SrScMg₂In₄ in R-3m / r2SCAN / spectral reflectance R(λ) at 450 nm 58 % / spectral reflectance R(λ) at 550 nm 62 % / spectral reflectance R(λ) at 633 nm 57 % / spectral reflectance R(λ) at 650 nm 57 %